First-principles data

Compound	Space group	Theory	Compression modulus [GPa]
SiTeS	P21/c	r²SCAN+D4	13
ZrHg	P4/mmm, No. 123	DFT (r2SCAN)	111
Zr5Sn3Si	P6_3/mcm, No. 193	r²SCAN+rVV10	120
Fe8In2Sn	C2/m	DFT (r2SCAN)	132